DFT results

- HgC4N2H4Br2 [C2/m, no. 12], neutral bromine-site vacancy (V_Br), 26-atom supercell: evGW0@r2SCAN theoretical energy of the lowest unoccupied state relative to the highest occupied state 2.098 eV
- Ga7AlAs8 [R3], Si substituting for Ga (site 3 of 3), 1 in 14: hybrid DFT (HSE06) (remark: doubtful: a hybrid seldom loses a moment, so this one has probably kept a false state from its start) theoretical energy of the lowest unoccupied state relative to the highest occupied state 0.000 eV, total spin magnetic moment of the cell 0.000 μB, largest on-site spin moment 0.000 μB